With PBE, we obtain for SrGaGeH (space group P3m1) an average volume per atom of 20.0 A^3/atom.

Calculations on TiAlN2 (space group I-42d, no. 122) with LDA yield an average volume per atom of 11.0 A^3/atom.

With PET-OMAD-S (machine-learned potential), we obtain for Hf2TiC3 (space group P-3m1) an average volume per atom of 11.5 A^3/atom.

Calculations on rutile-type rhodium dioxide with PBE yield an average volume per atom of 10.6 A^3/atom.